Simulation summary

| Formula | System | Method | Remark | Segregation energy from an interstitial site in bulk HfO2 (negative if bound) (most stable site) [eV] |
|---|---|---|---|---|
| interstitial H at the (-111) twin boundary in monoclinic HfO2 | charge +1, one solute atom per 1.32 nm² | r2SCAN meta-GGA | not checked against measurements; no finite-size charge correction; the two grains differ in potential | -0.87 |